DFT results

## unpassivated clean InN(11-20) surface, reaction Al(CH3)3(g) → Al(CH3)2* + CH3* (dissociative adsorption; Al(CH3)2 goes to the N atom and CH3 to the In atom) at two bonded surface atoms (bare In and bare N), in-plane supercell area 1.40 nm²
r2SCAN+rVV10 results
remark: the saddle covers only part of the step; the saddle may be that of another motion
Bader charge of reacting N (TS): -1.75 e
Bader charge of reacting In (TS): 1.51 e
Bader charge of reacting Al (TS): 2.42 e
Bader charge of reacting C (TS): -0.73 e